DFT results

HISS predicts that S on O's site in β-Ga2O3 (C2/m) (on the O site with 3 Ga neighbours at a mean 1.91 Å, net spin 0 μB at charge +2 and 1 μB at charge +1) (remark: a lower electronic state was found; one charge is never the lowest (negative U); one vibration describes it poorly; from an extrapolated curve; such barriers missed their lab check, and real ones can be far lower) has a classical barrier to electron trapping by the defect in charge state +2, from configuration-coordinate curves of 0.01 eV and a Marcus barrier height for electron trapping at the defect with charge +2 of 0.02 eV.
HISS gives interstitial Mo in α-Al2O3 (R-3c) (net spin 1 μB at charge -1 and 0 μB at charge -2) (remark: one charge is never the lowest (negative U); such barriers missed their lab check, and real ones can be far lower) a classical barrier to electron trapping by the defect in charge state -1, from configuration-coordinate curves of 0.15 eV and a Marcus barrier height for electron trapping at the defect with charge -1 of 0.14 eV.
HSE06 hybrid DFT predicts that Pd on Zr's site in monoclinic ZrO2 (P21/c) (net spin 0 μB at charge 0 and 1 μB at charge -1) (remark: the host also self-traps holes; such barriers missed their lab check, and real ones can be far lower) has a classical hole-capture energy barrier from the crossing of the configuration-coordinate curves, initial charge -1 of 0.30 eV and an activation barrier for capture of a hole at charge -1, Marcus model of 0.23 eV.
HISS gives Al on Hf's site next to a vacancy of O in monoclinic HfO2 (P21/c) (on the O site with 3 Hf neighbours at a mean 2.08 Å, net spin 0 μB at charge +1 and 1 μB at charge 0) (remark: such barriers missed their lab check, and real ones can be far lower) a classical barrier to electron trapping by the defect in charge state +1, from configuration-coordinate curves of 0.05 eV and a Marcus barrier height for electron trapping at the defect with charge +1 of 0.04 eV.
r2SCAN meta-GGA predicts that Sc on Si's site next to a vacancy of Si in 4H-SiC (P63mc) (on the quasi-cubic site of Si and the quasi-cubic site of Si, net spin 2 μB at charge -1 and 3 μB at charge -2, in a metastable form at charge -2) (remark: the same atoms are lower as another defect; the spin is unsure; a lower electronic state was found; the pair isn't bound at some charges; the carrier changes its orbital on the way; one vibration describes it poorly; such barriers missed their lab check, and real ones can be far lower) has a classical barrier to electron trapping by the defect in charge state -1, from configuration-coordinate curves of 0.05 eV.
DD-r2SCAN predicts that C_La in A-type lanthanum oxide (spin magnetic moments of 1 and 0 μB in charge states +2 and +1, respectively) (remark: the same atoms are lower as another defect; the host also self-traps holes; from an extrapolated curve; such barriers missed their lab check, and real ones can be far lower) has a classical hole-capture energy barrier from the crossing of the configuration-coordinate curves, initial charge +1 of 0.00 eV and an activation barrier for capture of a hole at charge +1, Marcus model of 0.01 eV.
r2SCAN meta-GGA gives Rh on Ti's site in rutile TiO2 (P42/mnm) (net spin 1 μB at charge 0 and 0 μB at charge -1) (remark: depends on the cell's size; the host also self-traps holes; from an extrapolated curve; such barriers missed their lab check, and real ones can be far lower) a classical hole-capture energy barrier from the crossing of the configuration-coordinate curves, initial charge -1 of 0.01 eV.